With r2SCAN+rVV10 shifted to the HSE06 gap, we obtain for KTl2Br4 [P2/m] a calculated E_onset − Eg of 0.24 eV, a direct absorption onset at α = 10 μm⁻¹ of 0.85 eV, an optical absorption coefficient for vertical transitions at a wavelength of 589 nm of 0.010 per μm and a theoretical maximum power conversion efficiency of a 0.5 μm thick solar cell from direct absorption of 6.8 %.